- Tl2ZnSe2 (P-4m2, No. 115): r2SCAN+rVV10 mean in-plane effective mass of holes mh* 0.32 m_e
- RbZnP (P4/nmm, No. 129): r2SCAN+rVV10 mean in-plane effective mass of holes mh* 0.34 m_e